B1 TaC, -1.5% [111] uniaxial strain | DFT (PBE) | density of states at the Fermi level 0.316 states/eV per atom | mean Fermi velocity 9.585 10⁵ m/s | uniaxial stress, positive in tension -6.534 GPa